First-principles data

At the r2SCAN+rVV10 level, HgGaAlSiAs4 [P-42_1m] shows a magnetic moment per atom of 0.00 μB/atom.
According to r2SCAN, Cd2Ge3TeS5 [Cc] has a magnetic moment per atom of 0.00 μB/atom.
At the r2SCAN+rVV10 level, InNbO3 [R-3] shows a magnetic moment per atom of 0.00 μB/atom.
According to r2SCAN, AlTiSbO6 [P4_2nm] has a magnetic moment per atom of 0.00 μB/atom.